DFT results

At the PW91 level, SrHfO3 (strontium hafnate) (Imma) (remark: doubtful: it includes the strain energy of another functional's geometry) shows an energy relative to the I4/mcm structure of -3.45 meV/atom.
At the EAM (force field) level, fluorite-type Al2Cu shows an energy relative to the I4/mcm structure of 233.2 meV/atom.
At the PET-MAD-S 1.6 (machine-learned potential) level, TlAlF4 (thallium tetrafluoroaluminate) (P4/mmm) shows an energy relative to the I4/mcm structure of 4.40 meV/atom.
At the MACE-MPA-0 (machine-learned potential) level, CaOsS3 (Pm-3m) shows an energy relative to the I4/mcm structure of 318.2 meV/atom.
At the DFT (LDA) level, InSe (indium monoselenide) (P63/mmc) (remark: doubtful: it includes the strain energy of another functional's geometry) shows an energy relative to the I4/mcm structure of -14.79 meV/atom.